Computed values

formula	symmetry	system	method	remark	result
In3Ga2AlN6	Pmm2	-	DFT (PBEsol)	-	electron effective mass 0.08 m_0
CuO2P	I-42d	on the lattice of CuBO2	r2SCAN meta-GGA	-	wavenumber of the lowest-lying optical phonon at the Brillouin zone centre (negative if imaginary) -855.6 cm-1
InGaN2	R-3m	at 1.5 GPa	DFT (PBEsol)	-	cell volume per atom 11 A^3/atom
PbCrF6	R-3	on the lattice of PbMoF6	DFT (PBEsol)	without LO-TO splitting	maximum zone-center phonon frequency (no LO-TO splitting) 599 cm-1
Hg2MgSe6Zn3	P3m1	-	optPBE-vdW	-	cell volume per atom 27 A^3/atom
PtTiY	P4/nmm	-	r2SCAN meta-GGA	-	formation energy from the elements -0.9 eV atom⁻¹
Ag3LiSe4Ti	P-43m	-	PBEsol+DMFT	-	largest local d moment surviving at long times in the paramagnet 0.020 Bohr magnetons; maximum equal-time d-shell moment 1.533 Bohr magnetons
Ga2In2NSb3	P3m1	-	HSE06 hybrid DFT	-	K0 57 GPa
BMg3N3	P63/mmc	-0.5% biaxial strain in the (11-20) plane	PET-OMat-S (machine-learned potential)	-	strain energy Es 0.337 meV per atom; ⟨σ∥⟩ (tension positive) -0.846 GPa
HfMgN2	R-3m	-1.5% uniaxial strain along [0001]	rVV10	-	calculated lowest direct band-gap energy E_dir 2.338 eV
AgLiO4Sr2	P4/mmm	+3% uniaxial strain along [001], other dimensions held	MACE-MPA-0+D3(BJ) (machine-learned potential)	without LO-TO splitting	maximum zone-center phonon frequency (no LO-TO splitting) 548 cm-1
IrMnSnTi	F-43m	-	mBEEF	-	direction-averaged hole mass mh (harmonic mean) 0.388 m_0